First-principles data

At the GFN1-xTB (tight binding) level, SnGe2Si5 (P-42m, no. 111) shows a calculated energy gap between occupied and unoccupied states of 0.000 eV.